Calculated properties

## Zn2SSe [P3m1, #156], +1% biaxial strain in the (0001) plane
DFT (PBE) results
V/N: 22.2 Å^3/atom

## CoVS4 [Cmmm, #65]
DFT (PBEsol) results
mean density of states in a window of roughly ±0.2 eV centred on E_F: 0.627 states/eV per atom